Calculated properties

[r2SCAN+rVV10] Cu2BeSnTe4 [I-4], (100) surface (remark: a learned potential puts a cut that couldn't be used 0.11 J/m² lower): semilocal EA = 4.73 eV, semi-local DFT ionization potential (IP) = 4.99 eV